Compound, Space group, System, Functional, Remark, Result
BaTaNb₃O₆, "I4/mmm, no. 139", -, TM, -, DOS within ~0.4 eV of EF 0.246 states/eV per atom
TaBi₆O₁₂, "R-3, no. 148", -, r2SCAN meta-GGA, doubtful: the cell's symmetry or starting geometry may have kept it from a lower structure, DOS within ~0.4 eV of EF 0.402 states/eV per atom
Ca₄PdAg, "P4/mcc, no. 124", -, HSEsol, -, DOS within ~0.4 eV of EF 0.559 states/eV per atom
In₅Bi₂Te, "Fmm2, no. 42", -, r2SCAN meta-GGA, -, DOS within ~0.4 eV of EF 0.420 states/eV per atom
Pd₃Se₄, "R-3m, no. 166", "neutral selenium on the palladium site (next to 6 Se), 28-site supercell", HSE06 hybrid DFT, -, DOS within ~0.4 eV of EF 0.341 states/eV per atom
CuAuO₂, "I4₁22, no. 98", -, TASK, -, DOS within ~0.4 eV of EF 0.473 states/eV per atom
NiCu3O6, Cmmm, -, r2SCAN meta-GGA, -, DOS within ~0.4 eV of EF 0.306 states/eV per atom; spin polarization near the Fermi level -11.09 %; largest local magnetic moment (spin contribution) 0.949 Bohr magnetons
In5GaN4Sb2, Cm, "As substituting for N (site 3 of 4), 25% As", r2SCAN meta-GGA, -, DOS within ~0.4 eV of EF 0.141 states/eV per atom
YCoBN, "P4/nmm, no. 129", "neutral yttrium vacancy, 32-site supercell", r2SCAN meta-GGA, -, DOS within ~0.4 eV of EF 0.479 states/eV per atom
Zn3Sb2, P-1, "Te substituting for Sb (site 2 of 2), 1 in 12", DFT (PBEsol), -, DOS within ~0.4 eV of EF 0.166 states/eV per atom
HfZr₅NbN₇, "R3m, no. 160", "neutral zirconium vacancy (site 2 of 5), 42-site supercell", DFT (PBEsol), -, DOS within ~0.4 eV of EF 0.303 states/eV per atom
Sr₂Zn₄In₃Ge, "C222, no. 21", "substitutional thallium on the indium site (4-fold site), 1 in every 9 substituted", EV93, -, DOS within ~0.4 eV of EF 0.381 states/eV per atom
MgSc₂Si₂, "P4/mbm, no. 127", "substitutional manganese on the scandium site, 1 in every 12 substituted", r2SCAN meta-GGA, -, DOS within ~0.4 eV of EF 0.380 states/eV per atom; spin polarization near the Fermi level 7.43 %; net spin magnetisation per cell 3.757 Bohr magnetons; largest local magnetic moment (spin contribution) 4.063 Bohr magnetons
Sn₇C, "P-43m, no. 215", -, r²SCAN+rVV10, -, DOS within ~0.4 eV of EF 0.325 states/eV per atom
MoSi2-type Ti₂Pd, -, "substitutional iron on the palladium site, 1 in every 9 substituted", OFR2, -, DOS within ~0.4 eV of EF 0.767 states/eV per atom
Ta5Se8, C2/m, "Te substituting for Se (site 1 of 3), 1 in 16", HSE06 hybrid DFT, -, DOS within ~0.4 eV of EF 0.357 states/eV per atom